Simulation summary

PET-OMat-S (machine-learned potential) predicts that Cu12Si5 (R32) has a single-crystal elastic constant C44 of 13.54 GPa, a Poisson's ratio (Hill) of 0.392, a speed of sound (longitudinal, polycrystalline) of 4.911 km s⁻¹, a speed of sound (shear waves, polycrystal) of 2.068 km s⁻¹ and a ΘD (elastic) of 301.2 K.
PET-OMat-S (machine-learned potential) predicts that V4GaC2As (P-6m2) has a single-crystal elastic constant C44 of 151.2 GPa, a Poisson's ratio (Hill) of 0.230, a speed of sound (longitudinal, polycrystalline) of 7.105 km s⁻¹, a speed of sound (shear waves, polycrystal) of 4.210 km s⁻¹ and a ΘD (elastic) of 605.8 K.
SevenNet-l3i5+D3(BJ) (machine-learned potential) gives NaScTi2O6 (R3) a single-crystal elastic constant C44 of 38.95 GPa, a Poisson's ratio (Hill) of 0.332, a speed of sound (longitudinal, polycrystalline) of 7.240 km s⁻¹, a speed of sound (shear waves, polycrystal) of 3.633 km s⁻¹ and a ΘD (elastic) of 545.2 K.
PET-OMat-S (machine-learned potential) predicts that Zr2TaCu3 (P4/mmm) has a single-crystal elastic constant C44 of 49.08 GPa and a Poisson's ratio (Hill) of 0.401.
PBEsol predicts that CaMnWO6 (P312) has a single-crystal elastic constant C44 of 45.22 GPa, a largest atomic spin magnetic moment of 2.692 Bohr magnetons, a Poisson's ratio (Hill) of 0.298, a speed of sound (longitudinal, polycrystalline) of 5.713 km s⁻¹, a speed of sound (shear waves, polycrystal) of 3.064 km s⁻¹ and a ΘD (elastic) of 442.5 K.
MACE-MPA-0 (machine-learned potential) gives Sc3Pt2Ag (P4/mmm) a single-crystal elastic constant C44 of 48.12 GPa, a Poisson's ratio (Hill) of 0.338, a speed of sound (longitudinal, polycrystalline) of 4.019 km s⁻¹, a speed of sound (shear waves, polycrystal) of 1.990 km s⁻¹ and a ΘD (elastic) of 250.5 K.
PET-OMat-S+D3(BJ) (machine-learned potential) gives FeC4N6 (P42/mnm) a single-crystal elastic constant C44 of 24.00 GPa and a Poisson's ratio (Hill) of 0.372.
MACE-MPA-0 (machine-learned potential) gives K2MgCl2I2 (I4/mmm) (at 1.5 GPa) a single-crystal elastic constant C44 of 7.73 GPa, a Poisson's ratio (Hill) of 0.309, a speed of sound (longitudinal, polycrystalline) of 3.550 km s⁻¹, a speed of sound (shear waves, polycrystal) of 1.867 km s⁻¹ and a ΘD (elastic) of 197.7 K.